beta-trisilicon tetranitride, complex of a Si-on-N antisite and a Ti dopant on a Si site, charge +2, spin 3/2, on the N site with 3 Si at a mean 1.74 Å, about Cs symmetry, nucleus: Ti with 5 N at 2.34 to 2.75 Å and 3 Si at 2.56 to 2.66 Å, part of the defect and with the most spin | DD-PBE0 on HSE06 geometries (remark: transition-metal guests' couplings missed their lab check; the ground state is unsure; the orbital term is left out, and may be large) | axial component of the ⁴⁷Ti hyperfine tensor, (A∥ − a_iso)/2 0.94 MHz
rutile titanium(IV) oxide, complex of a Mg dopant on a Ti site and an O-site vacancy, charge -1, spin 1/2, about C1 symmetry, nucleus: Ti with 6 O at 1.88 to 2.02 Å, 2.93 Å from the atom with the most spin | HSE06 hybrid DFT (remark: hardly checked against measurements for such a metal; the orbital term is left out, and may be large) | axial component of the ⁴⁷Ti hyperfine tensor, (A∥ − a_iso)/2 -0.71 MHz